Simulation summary

Crystal; Space group; System; Method; Result
Ir3Al4; R-3m; (0001) surface, 20.2 Å film; DFT (r2SCAN); density of states within about 0.2 eV of the Fermi energy 0.418 states/eV per atom
TaVN (tantalum vanadium nitride); #156; (11-20) surface, 4.5 Å film; r2SCAN+SOC; computed band-gap energy 0.0 eV